Simulation summary

[WC] PdMgSrGe2 in I-4m2, No. 119, In on the Pd site (InPd), 1 in 5: density of states within about 0.4 eV of the Fermi energy = 0.275 states/eV per atom
[hybrid DFT (HSE06)] Ce4B3C5 in Pmm2, No. 25: density of states within about 0.4 eV of the Fermi energy = 0.330 states/eV per atom
[hybrid DFT (HSE06)] manganese aluminum in Pm-3m, No. 221: density of states within about 0.4 eV of the Fermi energy = 0.331 states/eV per atom, spin polarisation near the Fermi level = -55.63 %, maximum site-projected spin moment = 3.915 μB; vs experiment: MnAl (τ, P4/mmm): ordered moment = 1.94 μB (for Mn)
[mBEEF] Cu4Pd2AuSn in Amm2: density of states within about 0.4 eV of the Fermi energy = 0.330 states/eV per atom
[DFT (r2SCAN)] Zn2Cu2Sr3As4 in P-3m1, No. 164, neutral Cu antisite on the As site (CuAs) (3-fold site), 33-atom cell: density of states within about 0.4 eV of the Fermi energy = 0.189 states/eV per atom
[DFT (r2SCAN)] Nb8Ge in Fmmm, No. 69, neutral Nb vacancy defect (VNb) (next to 1 Ge and 13 Nb), 36-atom cell: density of states within about 0.4 eV of the Fermi energy = 0.959 states/eV per atom
[DFT (r2SCAN)] CaPt4Al6 in P-6m2, In substituting for Al (5-fold site), 1 in 18: density of states within about 0.4 eV of the Fermi energy = 0.338 states/eV per atom
[DFT (PBEsol)] fluorite-type cobalt disilicide in Fm-3m, No. 225, Na on the Si site (NaSi), 1 in 16: density of states within about 0.4 eV of the Fermi energy = 0.431 states/eV per atom
[hybrid DFT (HSE06)] Ruddlesden–Popper V2Sr3O7 in I4/mmm, No. 139, Br on the O site (Br(O)) (site 2 of 3), 1 in 28 (remark: doubtful: the cells may be in different spin or electronic states, so their differences needn't come from the stated change): density of states within about 0.4 eV of the Fermi energy = 0.001 states/eV per atom
[HISS] Pt7Sc in Fm-3m, No. 225, Au on the Pt site (AuPt) (next to 10 Pt and 2 Sc), 1 in 28: density of states within about 0.4 eV of the Fermi energy = 0.654 states/eV per atom
[r²SCAN+rVV10] Co8Ti in I4/mmm, No. 139 (remark: doubtful): density of states within about 0.4 eV of the Fermi energy = 0.781 states/eV per atom, spin polarisation near the Fermi level = -64.33 %, maximum site-projected spin moment = 1.784 μB
[hybrid DFT (HSE06)] InBaO3 in Pm-3m, No. 221: density of states within about 0.4 eV of the Fermi energy = 0.599 states/eV per atom
[r²SCAN+SOC] Ti2TaSb in P42/mmc, Nb substituting for Ta, 1 in 8: density of states within about 0.4 eV of the Fermi energy = 1.207 states/eV per atom
[DFT (PBEsol)] Mn4WV3 in Pmmm, No. 47, neutral vanadium vacancy defect (Va(V)) (14-fold site), 32-atom cell: density of states within about 0.4 eV of the Fermi energy = 0.630 states/eV per atom
[hybrid DFT (HSE06)] MoTa2N3 in P-6m2, No. 187, neutral N vacancy defect (VN) (next to 6 Ta), 24-atom cell: density of states within about 0.4 eV of the Fermi energy = 0.314 states/eV per atom
[DFT (PBEsol)] ScPtIn2 in Cmcm, Ga substituting for In, 1 in 16: density of states within about 0.4 eV of the Fermi energy = 0.431 states/eV per atom